DFT results

Crystal  Symmetry  System  Theory  Remark  Result
HfPtS2Se2  Pm  two-dimensional structure, thickness of 2 layers  PBE+D3(BJ)  doubtful: the gap is so narrow that the bands may be inverted  hole effective mass (harmonic mean over directions) 0.324 m_e
AgCuAl3  P3m1  -  PBE  -  average DOS within approximately ±0.2 eV of the Fermi level 0.303 states/eV per atom
GeSb2Te4  R-3m  Cd_{Sb} center, 1 out of 8  LDA  -  average DOS within approximately ±0.4 eV of the Fermi level 0.421 states/eV per atom
alpha-GeSe  Pnma  sheet, 1 layer  LDA  doubtful  cleaving energy 0.41 J/m2